Computed values

crystal	system	method	remark	result
gas-phase reaction AlMe2(NCO) → AlMe2 + NCO	-	PBE0-D3(BJ)	-	Al-N distance to the leaving ligand in the reactant 1.783 Å; total Wiberg-Mayer bond order to the leaving ligand 0.75; relaxed force constant of the bond that breaks 342 N/m; Bader charge on the leaving ligand in the reactant -0.87 e; electronic dissociation energy to unrelaxed fragments 534 kJ/mol
bare TiN(100) slab	reaction [C6H6N]* + WCl5 → Cl* + [C6H6N]WCl4 at a full inhibitor layer of aniline (bound by aniline → C6H6N* + ½ H2; 4.5 per nm²), 1.78 nm² periodic slab model	optB88-vdW//r²SCAN+rVV10	not checked against measurements; an inhibitor lifts off the surface, over an unknown barrier; from a constrained structure, not a true saddle	transition-state energy (relative to the separated reactants) -1.49 eV